First-principles data

We ran r²SCAN molecular dynamics on one impact of a neutral 25 eV Ar atom on a-SiO<sub>2</sub> surface at a free OH coverage of 1.4 per nm² (incident along the normal, aimed at a point 0.1 Å from the middle of the widest gap between the top atoms, on a line that passes 0.78 Å from O 3.4 Å below the top and 1.48 Å from Si 3.7 Å below the top, slab at 0 K, depths below the host's highest atom, negative above it) (remark: one trajectory, not a mean; a learned potential made the glass) and found that its nearest-neighbor distance of the projectile at t = 1.2 fs is 3.34 Å, its nearest-neighbor distance of the projectile at t = 7.1 fs is 2.96 Å, its nearest-neighbor distance of the projectile at t = 13 fs is 2.69 Å, its nearest-neighbor distance of the projectile at t = 19.1 fs is 2.17 Å, its nearest-neighbor distance of the projectile at t = 25.6 fs is 1.77 Å and its nearest-neighbor distance of the projectile at t = 27.1 fs is 1.76 Å.

We ran DFT-r2SCAN on a Zn atom (bonded to 4 O; 3.61 Å from the defect) at interstitial H (charge -1; as H on metal; nearest metals Ga at 1.6 Å, Ga at 2.0 Å, In at 2.6 Å, Zn at 3.5 Å and Zn at 3.5 Å) in amorphous InGaZnO4 (cooled at 270 K/ps) (remark: such values missed their lab check; a learned potential made the glass; usually not the lowest form at this charge) and found that its C_Q(⁶⁷Zn) is 14.1 MHz and its asymmetry η<sub>Q</sub> of the quadrupole coupling tensor is 0.86.